Calculated properties

O1-CoO2 (P-3m1), u: 12.0, double counting: following, kelvin: 600
functional: PBEsol+DMFT at 600 K with U = 12 eV
magnetic ions' share of the states at the poorer edge of the gap by DMFT, taken as 0 if there is no gap or a wide band sets it: 0.0 %

CuCdPd2O4 (P4_2/mmc), double counting: following, kelvin: 600
functional: PBEsol+DMFT at 600 K
magnetic ions' share of the states at the poorer edge of the gap by DMFT, taken as 0 if there is no gap or a wide band sets it: 4 %